{"formula": "Al2O3 covered by TaSi3", "xc": "r2SCAN with HSE06 band edges", "remark": "a learned potential made the glass; doubtful", "EF − Ev at the interface [eV]": 4.22}
{"formula": "YPtSb(110)/CuGaSe2(110) heterojunction", "xc": "r2SCAN+rVV10 with HSE06 band edges", "ΔEv (YPtSb relative to CuGaSe2) [eV]": 0.977, "ΔEc (YPtSb relative to CuGaSe2) [eV]": 0.256}
{"formula": "PdCoO2(01-12)/Nb2C(011) junction", "xc": "r2SCAN+rVV10", "work of separation per unit area [J/m^2]": 2.67, "shortest film–substrate distance [angstrom]": 1.98, "CPD [eV]": 1.28}
{"formula": "RbLaO2(10-14)/ZnO(11-20) junction", "xc": "r2SCAN+rVV10", "work of separation per unit area [J/m^2]": 1.55, "shortest film–substrate distance [angstrom]": 1.99, "interfacial dipole [eV]": -3.23}
{"formula": "SrHCl(001) with an Al(100) overlayer", "xc": "r2SCAN+rVV10 with HSE06 band edges", "remark": "this method failed a lab check: a barrier's change between two metals on one substrate", "Ec − EF at the interface [eV]": 2.35, "EF − Ev at the interface [eV]": 2.69}
{"formula": "Li2CeN2(0001)/Tl2O(0001) junction", "xc": "r2SCAN+rVV10", "work of separation per unit area [J/m^2]": 0.446, "shortest film–substrate distance [angstrom]": 3.22, "interfacial dipole [eV]": -1.39}
{"formula": "In0.375Ga0.625As0.3125P0.6875/AlAs on GaAs(001)", "xc": "HSE06 with spin–orbit coupling", "ΔEc (AlAs relative to In0.375Ga0.625As0.3125P0.6875) [eV]": 0.0632, "ΔEv (In0.375Ga0.625As0.3125P0.6875 relative to AlAs) [eV]": 0.297, "computed bandgap of In0.375Ga0.625As0.3125P0.6875 [eV]": 1.61, "computed bandgap of AlAs [eV]": 1.97}
{"formula": "YN(100)/GaP(100) junction", "xc": "r2SCAN+rVV10", "work of separation per unit area [J/m^2]": 1.20, "shortest film–substrate distance [angstrom]": 1.97, "interfacial dipole [eV]": -1.86}
{"formula": "Li2NiSn2", "sg": "I41/amd", "xc": "r²SCAN", "K0 [GPa]": 63}
{"formula": "Fm-3m NbN(100) on Fd-3m ZnFe2O4(100)", "xc": "r2SCAN+rVV10", "shortest film–substrate distance [angstrom]": 1.74, "interfacial dipole [eV]": -2.61}
{"formula": "Cs2HfTe3O12", "sg": "R-3m", "xc": "HSE06", "computed electronic band gap [eV]": 3.38}
{"formula": "Ag(111)/GaP(110) junction, coincidence cell 3", "xc": "r2SCAN+rVV10", "shortest film–substrate distance [angstrom]": 2.44, "interfacial dipole [eV]": -0.380}